* Rh1 Ta4 Zr4 (#139): PET-OMat-S (machine-learned potential) single-crystal elastic constant C44 21.20 GPa, highest zone-center phonon frequency of the computed cell 177.3 cm^-1, energy of mixing ΔE_mix (reference states: Zr8Rh and Ta8Rh, both in space group I4/mmm) 161.6 meV/atom, polycrystalline Poisson's ratio ν (Hill average) 0.433, longitudinal sound velocity vl (polycrystalline) 3.752 km/s, transverse acoustic velocity vT in polycrystalline form 1.292 km/s